{"compound": "CuAu-type InGaAs2", "system": "Ca diffusing interstitially, an ordered alloy, path: the lowest for long-range travel within one plane, charge +2", "method": "PBEsol", "remark": "a rival form or path lies close; not checked against measurements", "migration volume ΔVm = ∂Em/∂P [Å3]": 6.6, "strain derivative of the migration barrier for biaxial strain in the (001) plane (tensile positive) [meV/%]": -30, "minimum strain derivative of the migration barrier over orientations, for tensile strain under uniaxial stress along [100] of the tetragonal cell [meV/%]": -57, "(∂Em/∂ε)_max over orientations, uniaxial stress along [100] in the tetragonal setting, tension positive [meV/%]": 29}
{"compound": "wurtzite zinc(II) oxide", "space_group": "P6_3mc, No. 186", "system": "Tc atom occupying a Zn lattice site, net spin 3 μB at charge +2 and 4 μB at charge +1, in a metastable form at charge +2", "method": "r2SCAN", "configuration coordinate displacement ΔQ for the +2/+1 transition [amu^½ Å]": 3.09, "max. atomic displacement, +2/+1 [Å]": 0.23}
{"compound": "molybdenite (MoS2)", "space_group": "P63/mmc, No. 194", "system": "(Ta_Mo–N_S) defect complex, 2H polytype, lattice fixed to experiment, defect charge -1, point group Cs", "method": "RPBE", "interatomic distance d_N–Mo from the defect N, averaged over 2 adjacent Mo atoms [Å]": 2.019}
{"compound": "NiSi2 (nickel silicide)", "space_group": "Fm-3m, No. 225", "system": "H_i center, another low-energy site, H coordinated by 1 Ni and 2 Si, 1.39 Å from the closest ideal Si lattice site", "method": "PBEsol on rescaled r²SCAN geometries", "remark": "not checked against measurements", "energy above the r2SCAN ground-state configuration (H coordinated by 8 Si and 6 Ni, ZPE not included) [eV]": 0.33}
{"compound": "(111) facet of In2O3 in the bixbyite structure, hydroxylated to 3.4 bridging OH per nm²", "system": "N atom (in C4H12NSi; bonded to 2 C and Si, and to In of the surface) of the adsorbed product of the step O-H* + SiH2(NEt2)2 → O-SiH2(NEt2)* + HNEt2, θ = 0.56 nm⁻²", "method": "r²SCAN ΔSCF on r²SCAN+rVV10 geometries", "remark": "not checked against measurements; the product may have lower forms", "N 1s core-level shift (CLS) vs. N bonded to 2 C and Si in gas-phase BDEAS [eV]": -0.46, "initial-state part of the N 1s shift (relative to N bonded to 2 C and Si in gaseous SiH2(NEt2)2) [eV]": 0.89, "final-state (screening) part of the N 1s shift (relative to N bonded to 2 C and Si in gaseous SiH2(NEt2)2) [eV]": -1.35}
{"compound": "SiO2/4H-SiC stack with (0001) and (000-1) interfaces", "system": "Si atom (bonded to 3 C at 1.86 to 1.88 Å and 1 Si at 2.18 Å; bonded to the added Si; 1.4 Å into the 4H-SiC from the interface at the C face (000-1) of 4H-SiC) at Si on C's site (charge 0; 0.4 Å into the 4H-SiC from the interface at the C face (000-1) of 4H-SiC) in a stack", "method": "PBEsol ΔSCF on HSE06 geometries", "remark": "atoms' shifts narrowly missed their lab check; one small model of the interface; the frozen core made Si's shifts 12% too large in test molecules", "shift in the silicon 2p core-electron binding energy from its mean inside the pristine 4H-SiC [eV]": -0.51, "Si 2p ΔBE (initial-state part, ref. mean BE inside 4H-SiC without the defect) [eV]": -0.50, "core-hole screening component of the silicon 2p XPS shift from the mean peak position inside the 4H-SiC without the defect [eV]": -0.01}
{"compound": "wurtzite ZnO with Sc on 8.33% of the cation sites and compensating vacancies on 4.17% of the cation sites", "system": "stress-free, one quasi-random Zn42Sc4O48 cell, uniform polarization reversal through the layered hexagonal structure", "method": "HSE06 on r²SCAN+rVV10 geometries", "computed energy gap (at the transition state) [eV]": 3.0}
{"compound": "baddeleyite (ZrO2)", "system": "Ga_Zr center, M_tot = 2 μ_B at q = +1, M_tot = 1 μ_B at q = 0, metastable state at q = +1", "method": "HSE06", "remark": "the same atoms are lower as another defect; such energies were too low in their lab check", "vertical emission energy for radiative electron capture at charge state +1 [eV]": 3.65}